First-principles data

F at the Σ11 (332)[1-10] STGB in fcc Cu, substitutional at Cu site, 3.34 solute atoms/nm² / LAK + Landauer transport (remark: the same calculation in r2SCAN missed its lab check on pure metals' clean boundaries; the solute changed the boundary's structure; may not be converged) / solute-induced increase in specific grain boundary resistance 0.323 fΩ m² / specific resistance 0.510 fΩ m² / mean reflection coefficient for electrons 36.4 % / area-normalized Landauer conductance 0.7133 ×10¹⁵ S/m²
fcc Ir Σ9 (114)[1-10] symmetrical tilt grain boundary containing B, interstitial solute, 3.19×10¹⁴ atoms/cm² / LAK + Landauer transport (remark: the same calculation in r2SCAN missed its lab check on pure metals' clean boundaries; a lower structure may exist; may not be converged) / solute-induced increase in specific grain boundary resistance -0.018 fΩ m² / specific resistance 0.552 fΩ m² / mean reflection coefficient for electrons 52.7 % / area-normalized Landauer conductance 0.9546 ×10¹⁵ S/m²
Ti substituting for Co at the Σ3 (112)[1-10] symmetric tilt grain boundary in fluorite CoSi2, 0.96 solute atoms per nm² / PBEsol + Landauer transport (remark: the same calculation in r2SCAN missed its lab check on pure metals' clean boundaries; may not be converged) / solute-induced increase in specific grain boundary resistance 0.1 fΩ m² / specific resistance 1.70 fΩ m² / mean reflection coefficient for electrons 58.1 % / area-normalized Landauer conductance 0.3420 ×10¹⁵ S/m²
W_Ni defect at the Σ9 (221)[1-10] symmetric tilt GB in CsCl-type NiAl, 4.06 solute atoms/nm² / PBEsol + Landauer transport (remark: the same calculation in r2SCAN missed its lab check on pure metals' clean boundaries; a lower structure may exist; may not be converged) / solute-induced increase in specific grain boundary resistance 0.24 fΩ m² / specific resistance 1.31 fΩ m² / mean reflection coefficient for electrons 58.1 % / area-normalized Landauer conductance 0.4453 ×10¹⁵ S/m²
Co replacing Si at a (101) twin boundary in NiSi (MnP-type), 0.99 solute atoms/nm² / r²SCAN + Landauer transport (remark: this method missed its lab check on pure metals' clean boundaries; a lower structure may exist; what a magnetic solute adds depends strongly on the functional; may not be converged) / solute-induced increase in specific grain boundary resistance 0.66 fΩ m² / specific resistance 2.34 fΩ m² / mean reflection coefficient for electrons 59.3 % / area-normalized Landauer conductance 0.2537 ×10¹⁵ S/m²
Ru at the symmetric Σ5 (310)[001] tilt GB in W (bcc), substitutional at W site, 3.15 solute atoms/nm² / LAK + Landauer transport (remark: the same calculation in r2SCAN missed its lab check on pure metals' clean boundaries; may not be converged) / solute-induced increase in specific grain boundary resistance 0.1 fΩ m² / specific resistance 1.38 fΩ m² / mean reflection coefficient for electrons 51.4 % / area-normalized Landauer conductance 0.3723 ×10¹⁵ S/m²
Cl-doped Σ3 (111)[1-10] coherent twin grain boundary of fcc Rh, substitutional at Rh site, 1.33 solute atoms/nm² / LAK + Landauer transport (remark: the same calculation in r2SCAN missed its lab check on pure metals' clean boundaries; may not be converged) / solute-induced increase in specific grain boundary resistance 0.0844 fΩ m² / specific resistance 0.152 fΩ m² / mean reflection coefficient for electrons 25.3 % / area-normalized Landauer conductance 1.670 ×10¹⁵ S/m²
Zn at the Σ11 (113)[1-10] symmetric tilt grain boundary in fcc Al, substituting for Al, 7.56 solute atoms per nm² / LAK + Landauer transport (remark: the same calculation in r2SCAN missed its lab check on pure metals' clean boundaries; may not be converged) / solute-induced increase in specific grain boundary resistance 0.061 fΩ m² / specific resistance 0.421 fΩ m² / mean reflection coefficient for electrons 37.2 % / area-normalized Landauer conductance 0.8837 ×10¹⁵ S/m²
Zn substituting for Ti at the (131) twin boundary in C54 TiSi2, 1.37 solute atoms per nm², with a the shortest axis and c the longest / LAK + Landauer transport (remark: the same calculation in r2SCAN missed its lab check on pure metals' clean boundaries; may not be converged) / solute-induced increase in specific grain boundary resistance 0.13 fΩ m² / specific resistance 2.04 fΩ m² / mean reflection coefficient for electrons 56.1 % / area-normalized Landauer conductance 0.2755 ×10¹⁵ S/m²
Ni substituting for Cu at the Σ5 (310)[001] symmetric tilt grain boundary in θ-CuAl2, 1.1 solute atoms/nm² / LAK + Landauer transport (remark: the same calculation in r2SCAN missed its lab check on pure metals' clean boundaries; may include another fault beside the boundary; may not be converged) / solute-induced increase in specific grain boundary resistance 0.011 fΩ m² / specific resistance 0.535 fΩ m² / mean reflection coefficient for electrons 32.7 % / area-normalized Landauer conductance 0.6119 ×10¹⁵ S/m²
bcc Mo asymmetric Σ75 (3 -4 0)/(2 -11 10) GB, 52.2° misorientation, with interstitial F, rank 117 among 129 sites, lowest MLIP energy first, solute density 0.67 nm⁻² / LAK + Landauer transport (remark: the same calculation in r2SCAN missed its lab check on pure metals' clean boundaries) / solute-induced increase in specific grain boundary resistance 0.045 fΩ m² / specific resistance 1.04 fΩ m² / average reflection probability R for electrons incident from the (3 -4 0) grain 54.6 % / average reflection probability R for electrons incident from the (2 -11 10) grain 53.9 % / area-normalized Landauer conductance 0.5198 ×10¹⁵ S/m²